Within DFT-PBEsol, NiGa(110) (space group P213, No. 198) (ISPIN = 1) is found to have a workfunction of 4.73 eV.
The (11-23) facet of breithauptite (nickel monoantimonide) (space group P63/mmc, No. 194) (ISPIN = 1) was studied in DFT (r2SCAN), where its workfunction equals 4.64 eV.